Simulation summary

Compound, Method, Film–substrate separation [Å]
Bi(0001) on Sc2Si2O7(111) (thortveitite structure), r2SCAN+rVV10, 2.66
In(101) on SrSnO3(001) (orthorhombic perovskite structure), r2SCAN+rVV10, 2.05
TiN(001) on LiYF4(112) (scheelite structure), r2SCAN+rVV10, 1.96
SrMoO4(112) covered by Zn(0001), r2SCAN+rVV10, 1.98
LaAlO3(11−20) covered by RuAl(110), r2SCAN+rVV10, 1.61
LiCl(001) covered by Cu(001), r2SCAN+rVV10, 2.79
ZrSiO4(101) covered by Ni(001), r2SCAN+rVV10, 1.90
rutile-type SiO2(110) covered by In(101), r2SCAN+rVV10, 2.40
Al(111) on CaF2(111) (fluorite structure), r2SCAN+rVV10, 2.32
polar orthorhombic hafnia-type ZrO2(210) covered by Pt3Sn(111), r2SCAN+rVV10, 2.07
Co(0001) on CaWO4(001) (scheelite structure), r2SCAN+rVV10, 1.61
quartz-type SiO2(0001) covered by Pd(001), r2SCAN+rVV10, 2.88
Mg-terminated KMgF3(001) covered by NiAl(110), r2SCAN+rVV10, 2.25
Re(0001) on ZrSiO4(100) (zircon structure), r2SCAN+rVV10, 2.08
BaO-terminated BaZrO3(001) covered by AgMg(110), r2SCAN+rVV10, 2.84
LaOBr(001) covered by V(110), r2SCAN+rVV10, 2.15
brookite-type TiO2(110) covered by Cu(001), r2SCAN+rVV10, 1.67
Ru(0001) on TaN(110) (rock salt structure), r2SCAN+rVV10, 2.04
ZrO2-terminated BaZrO3(001) covered by Pd(001), r2SCAN+rVV10, 2.23
AlF3(01−12) covered by RuAl(110), r2SCAN+rVV10, 2.15
YF3(010) covered by Ru(0001), r2SCAN+rVV10, 2.48
W(110) on NaF(110) (rock salt structure), r2SCAN+rVV10, 2.36
ZnO(10−10) covered by In(101), r2SCAN+rVV10, 2.21
TiC(110) covered by Ba(110), r2SCAN+rVV10, 2.24